optB86b-vdW gives a neutral vacancy on the In sublattice (VIn) (site 1 of 2) in In2ScN3 (Cmc21, #36) (24-atom cell) a net spin magnetization integrated over the cell of 3.001 Bohr magnetons and a largest single-site spin moment (m_max) of 0.517 Bohr magnetons.
SCAN predicts that a neutral vacancy on the Ir sublattice (VIr) in RuIrO4 (Cmmm, #65) (under -1.5% of biaxial strain in the (100) plane ({110} on the underlying tetragonal axes), 24-atom cell, from the pure elements) (remark: doubtful: it includes the strain energy of another functional's geometry) has a formation energy E_f of 3.3 eV.